Calculated properties

CrAlSb₂ (Imm2, #44) | HSE06+D3 (remark: the magnetic order is undecided) | largest local moment 3.43 Bohr magnetons | volume magnetization μ0M 0.00 T | min(E_non-FM) − EFM -13 meV per magnetic atom